DFT results

Hf₂ZrNbO₈ (C222) | DFT-r2SCAN (remark: doubtful: it includes the strain energy of another functional's geometry) | ΔEf: -3.49 eV per atom
B2 CoAl | rev-vdW-DF2 | ΔEf: -0.63 eV per atom; vs expt.: formation enthalpy = -26.4 kcal/mol (CsCl type)
Ta2O5 (Pmmn), -1% biaxial strain in the (100) plane | DFT-PBE (remark: doubtful: the cell's symmetry or starting geometry may have kept it from a lower structure) | electron band mass: 0.42 m₀
WVGe₂ (Pmm2) | DFT (LDA) | volume: 14.5 Å³/atom
Ba2SrNiP3 (Cmce) | DFT-PBE | unit-cell parameter a: 19.02 angstrom | cell length b: 6.502 angstrom | cell parameter along the c axis: 12.72 angstrom
SiC (P6̄m2) | MACE-MPA-0 (machine-learned potential) | ΔE relative to P3m1: 1302 meV/atom
MnHg (P4/mmm), in the PdHg lattice | DFT-PBE | elastic stiffness c11: 115.3 GPa | elastic stiffness c12: 52.58 GPa | elastic stiffness c13: 78.23 GPa | elastic stiffness c33: 102.8 GPa | elastic stiffness c44: 44.88 GPa | Poisson's ratio (Voigt–Reuss–Hill average): 0.348
ScSnGeSbSe₅ (P3m1), +1% isotropic strain within the (0001) plane | DFT-r2SCAN | orientationally averaged effective hole mass (harmonic average): 1.072 m₀